Computed values

Formula & Space group & System & Theory & Result \\
\hline
B2 ScCu & Pm-3m & - & DFT (PBE) & DOS within ~0.2 eV of E$_F$ 0.700 states/eV per atom; ⟨v$_F$⟩ 4.811 10⁵ m/s; isotropic shear modulus μ (Hill approximation) 40.29 GPa; aggregate Young's modulus Y (VRH) 105.0 GPa; c$_{11}$ 129.5 GPa; c$_{12}$ 68.63 GPa \\
CuAu-ordered Ga$_2$AsSb & - & +2.4% biaxial strain in the (001) plane & DFT-LDA & volume 25.5 Å³/atom \\
CdZn2O3 & P3m1 & - & r2SCAN meta-GGA & harmonic mean of the directional hole effective masses 0.483 m_0 \\
Cs2InAlH6 & Fm-3m & - & revTPSS & calculated energy band gap 0.89 eV \\